Computed values

Na6SbBi (P-6m2, hexagonal), +1% uniaxial deformation along [0001]
functional: revPBE
energy relative to the unstrained cell: 0.327 meV/atom
uniaxial stress, positive in tension: 0.361 GPa

Na2MgSe2 (Ibam, orthorhombic), +1.2% uniaxial deformation along [001]
functional: LDA
energy relative to the unstrained cell: 0.374 meV/atom
uniaxial stress, positive in tension: 0.411 GPa

Fe2CoPt2Ir3 (Pmm2, orthorhombic), (010) in-plane biaxial strain of -1%
functional: CHGNet 0.3.0 (machine-learned potential)
energy relative to the unstrained cell: 1.297 meV/atom
mean in-plane stress, positive in tension: -1.529 GPa

CoCuAl2 (P4/mmm, tetragonal), +3% [001] uniaxial strain, lateral dimensions fixed
functional: MACE-MPA-0 (machine-learned potential)
energy relative to the unstrained cell: 5.951 meV/atom
uniaxial stress, positive in tension: 4.880 GPa

La3Y3TaNbO14 (P1), -0.8% biaxial strain in the (001) plane
functional: SevenNet-0 (machine-learned potential)
energy relative to the unstrained cell: 1.158 meV/atom
mean in-plane stress, positive in tension: -1.600 GPa

WHfTe4, 2D slab, in-plane strain: +1.5%, biaxial
functional: PBE
energy relative to the unstrained cell: 4.182 meV/atom
mean in-plane stress, positive in tension: 1.105 N/m

2H-SiGe, +2% uniaxial deformation along [1-100]
functional: GFN1-xTB (tight binding)
energy relative to the unstrained cell: 3.061 meV/atom
uniaxial stress, positive in tension: 2.105 GPa

alpha-NaAlO2 (R-3m, rhombohedral), +1% [1-100] uniaxial strain, lateral dimensions fixed
functional: PBEsol
energy relative to the unstrained cell: 0.956 meV/atom
uniaxial stress, positive in tension: 3.188 GPa

orthorhombic-I HfO2 (Pbca), +0.8% biaxial strain in the (001) plane
functional: PBEsol
energy relative to the unstrained cell: 1.893 meV/atom
mean in-plane stress, positive in tension: 3.596 GPa

Cd8SSe4Te3 (P3m1, trigonal), +1% biaxial (0001) strain at constant perpendicular cell length
functional: PET-OMAD-S (machine-learned potential)
energy relative to the unstrained cell: 1.909 meV/atom
mean in-plane stress, positive in tension: 1.003 GPa

Ag3Cu3Sn2 (Pm, monoclinic), (001) in-plane biaxial strain of +1.5%
functional: PBEsol
remark: doubtful
energy relative to the unstrained cell: 3.439 meV/atom

Pt2Si3 (P63/mmc, hexagonal), (0001) in-plane biaxial strain of +0.8%
functional: PET-MAD-S 1.6 (machine-learned potential)
energy relative to the unstrained cell: 1.630 meV/atom
mean in-plane stress, positive in tension: 2.017 GPa

LaYNb2O8 (C2, monoclinic), +4.5% biaxial (010) strain at constant perpendicular cell length
functional: MACE-MPA-0 (machine-learned potential)
energy relative to the unstrained cell: 47.12 meV/atom
mean in-plane stress, positive in tension: 10.50 GPa

fcc Ir, (111) in-plane biaxial strain of +1.5%
functional: GFN1-xTB (tight binding)
energy relative to the unstrained cell: 8.462 meV/atom
mean in-plane stress, positive in tension: 5.316 GPa

Ti5Nb (Pmmm), +2.4% biaxial strain in the (010) plane
functional: optB88-vdW
remark: doubtful
energy relative to the unstrained cell: 2.195 meV/atom

InAlGa2N3P (Pm, monoclinic), -3% biaxial (001) strain at constant perpendicular cell length
functional: PBE
energy relative to the unstrained cell: 26.91 meV/atom
mean in-plane stress, positive in tension: -10.44 GPa

SnPbSeTe (R3m, rhombohedral), -3.6% [0001] uniaxial strain, lateral dimensions fixed
functional: rev-vdW-DF2
energy relative to the unstrained cell: 8.628 meV/atom
uniaxial stress, positive in tension: -2.510 GPa

Ba2TiTaO6 (P4/mmm, tetragonal), (001) in-plane biaxial strain of -1.5%
functional: MACE-MPA-0 (machine-learned potential)
energy relative to the unstrained cell: 6.308 meV/atom
mean in-plane stress, positive in tension: -5.006 GPa

CoNi3Si8 (C2/m, monoclinic), shear strain of +1.2% between the [010] and [100] directions
functional: GFN1-xTB (tight binding)
energy relative to the unstrained cell: -6.712 meV/atom
shear stress: -0.119 GPa

CsLaS2 (R-3m), +4.5% shear strain between [0001] and [1-100]
functional: PBE+D3
energy relative to the unstrained cell: 4.102 meV/atom
shear stress: 0.920 GPa

MgHgZnTe3 (P3m1, trigonal), -4.5% biaxial (0001) strain at constant perpendicular cell length
functional: LDA
energy relative to the unstrained cell: 45.41 meV/atom
mean in-plane stress, positive in tension: -5.657 GPa

InGaP2 (P3m1, trigonal), +1.6% biaxial (0001) strain at constant perpendicular cell length
functional: PBEsol
energy relative to the unstrained cell: 5.884 meV/atom
mean in-plane stress, positive in tension: 2.607 GPa

Mg2CdZn2Te5 (Imm2), +1.5% biaxial strain in the (010) plane, other dimensions held
functional: r2SCAN
energy relative to the unstrained cell: 4.330 meV/atom
mean in-plane stress, positive in tension: 1.401 GPa

MgZnO2 (P3m1, trigonal), (0001) in-plane biaxial strain of -3%
functional: SevenNet-l3i5 (machine-learned potential)
energy relative to the unstrained cell: 14.52 meV/atom
mean in-plane stress, positive in tension: -6.516 GPa

Cd7Sn (P4/mmm, tetragonal), shear strain of +1.5% between the [001] and [100] directions
functional: r2SCAN
remark: doubtful
energy relative to the unstrained cell: -0.316 meV/atom

HfNiSi2 (Pmn21), +2.25% biaxial strain in the (001) plane
functional: PET-OMat-S (machine-learned potential)
energy relative to the unstrained cell: 10.13 meV/atom
mean in-plane stress, positive in tension: 4.777 GPa

Cs6ZnSnS6 (Cm, monoclinic), (100) in-plane biaxial strain of +1.2%
functional: PBEsol
energy relative to the unstrained cell: 0.724 meV/atom
mean in-plane stress, positive in tension: 0.302 GPa

MnP-type IrSi, shear strain of +4.5% between the [100] and [010] directions
functional: MACE-MPA-0 (machine-learned potential)
energy relative to the unstrained cell: 9.631 meV/atom
shear stress: 4.695 GPa

AlSiGeTaO8 (I-4m2, tetragonal), +1% biaxial (001) strain at constant perpendicular cell length
functional: LDA
energy relative to the unstrained cell: 3.104 meV/atom
mean in-plane stress, positive in tension: 5.458 GPa

Zr5Al2C3 (R-3m), -1.6% uniaxial strain along [0001]
functional: PET-OMAD-S (machine-learned potential)
energy relative to the unstrained cell: 2.147 meV/atom
uniaxial stress, positive in tension: -2.876 GPa

Sn4S5Se3, 2D slab, in-plane strain: +1.2%, biaxial
functional: PBEsol
energy relative to the unstrained cell: 2.652 meV/atom
mean in-plane stress, positive in tension: 0.997 N/m

PtSSe, 2D slab, in-plane strain: +2%, biaxial
functional: PET-OMat-S (machine-learned potential)
energy relative to the unstrained cell: 8.236 meV/atom
mean in-plane stress, positive in tension: 1.631 N/m